[r²SCAN on r²SCAN+rVV10 geometries] clean (010)-oriented NiSi surface (Pnma convention, b shorter than a and c), surface Si atom (bonded to 4 Ni and Si, and to N of the adsorbate; level with the adsorbate-free surface's top heavy atom) beside intact adsorbed tBuNH2, at a coverage of 0.89/nm² (remark: the thin slab distorts; the surface is metastable, as it has a lower form): Bader charge on Si in the ground state = 0.76 e, net Bader charge of the core-ionized silicon atom, core-hole charge included = 0.02 e
[r²SCAN on r²SCAN+rVV10 geometries] (100)-oriented Si₀.₅Ge₀.₅ with a bare surface (tilted dimers, p(2×2) superstructure), Si atom (bonded to 3 H and N; one of 3 alike) of intact adsorbed trisilylamine, at a coverage of 0.82/nm² (remark: one random arrangement of the alloy; at best metastable, as a reacted form is lower): Bader charge on Si in the ground state = 2.68 e, net Bader charge of the core-ionized silicon atom, core-hole charge included = 1.91 e, adsorbate Bader electron gain in the core-hole state (overstates charge transfer) = 0.31, difference between the highest and lowest initial-state Si 2p3/2 shifts of like atoms = 0.11 eV
[DFT-r2SCAN] 4H-SiC [P63mc], S on C's site next to interstitial F, 4H polytype, charge +1, on the C site with 4 Si at 1.88 to 1.90 Å: Q_Si (Bader, single atom at r = 1.8 Å from the defect centre) = 2.74 e, mean Bader charge on 2 Si atoms at 2.2 Å from the defect centre = 2.70 e, mean Bader charge on 4 C atoms at 2.6 Å from the defect centre = -2.68 e, mean Bader charge on 2 Si atoms at 2.8 Å from the defect centre = 2.76 e, Q_Si (Bader, single atom at r = 3.0 Å from the defect centre) = 2.72 e, Q_Si (Bader, single atom at r = 3.2 Å from the defect centre) = 2.74 e
[r²SCAN on r²SCAN+rVV10 geometries] Si(100)-(2×1) with every dimer capped by one OH and one H, the OH groups aligned on one side of the row, surface Si atom (bonded to H and 2 Si, and to Sn of the adsorbate; 1.6 Å below the adsorbate-free surface's top heavy atom) beside reacted SnCl4 (split into Cl3Sn (on Si) and Cl (on Si)), at a coverage of 0.85/nm² (remark: the surface is metastable, as it has a lower form; other products may be lower): Bader charge on Si in the ground state = 0.58 e, net Bader charge of the core-ionized silicon atom, core-hole charge included = -0.47 e